[PBE] Cs2MgTiBr6 (P-3m1) (remark: doubtful: the cell and its end members may not have kept one structure): E_mix (ref. CsTiBr3 and CsMgBr3, both P63/mmc) = 19.15 meV/atom